DFT results

## WMoSTe3 (P3m1), neutral S-on-W antisite, 24-atom cell
rVV10 results
average outward displacement of the defect's nearest neighbors: 0.138 angstrom
largest atomic shift in the host crystal: 0.287 angstrom